First-principles data

* As2TeSe2 (space group C2/m): r2SCAN bulk modulus 18 GPa
* SrB4O7 (space group Pmn21): r2SCAN bulk modulus 160 GPa
* MoGe2 (space group Pnma): r2SCAN bulk modulus 172 GPa
* elpasolite-type Rb2NaAlF6: r2SCAN bulk modulus 50 GPa
* chalcopyrite CdGeP2: r2SCAN bulk modulus 74 GPa
* CuAlTe2 (space group I-42d): r2SCAN bulk modulus 56 GPa
* Rb2Ba2O3 (space group R-3m): r2SCAN bulk modulus 14 GPa
* Mg3Al2Se6 (space group R-3m): r2SCAN bulk modulus 31 GPa
* Sm3GaO6 (space group Cmc21): r2SCAN bulk modulus 145 GPa
* Hf3Al3C5 (space group P63/mmc): r2SCAN bulk modulus 213 GPa
* Ti3Os (space group Immm): r2SCAN bulk modulus 166 GPa
* LiMn2N3 (space group Cmc21): r2SCAN bulk modulus 105 GPa